DFT (r2SCAN) predicts that interstitial hydrogen close to the interface between SiO2 and GaN(1-100) (0.1 Å from interface 1 in a-SiO2, bonded to 1 O for q = +1 and to 1 Si for q = -1) (remark: one site in one model; a metastable level in HSE06; the H stays a proton, with its electrons on the stack's own atoms; the same calculation in HSE06 missed its lab check) has a thermodynamic charge-state transition energy (0/-1) from the valence band top of GaN of 1.87 eV.